HSE03+SOC run on La3ZnIn2 (110) surface in P4/mmm, t_film = 8.0 Å (remark: doubtful: it includes the strain energy of another functional's geometry) finished: E_surf = 0.85 J m-2
SG4 run on TiAl2 (010) surface in Pmmn, t_film = 7.5 Å (remark: doubtful: it includes the strain energy of another functional's geometry) finished: E_surf = 1.74 J m-2
SG4 run on BaRhZn2 (11-20) surface in R3m, t_film = 8.7 Å (remark: doubtful: it includes the strain energy of another functional's geometry) finished: E_surf = 0.89 J m-2
HSE12s run on BiSb3Te6 (100) surface in Imm2, t_film = 8.7 Å (remark: doubtful: it includes the strain energy of another functional's geometry) finished: E_surf = 0.04 J m-2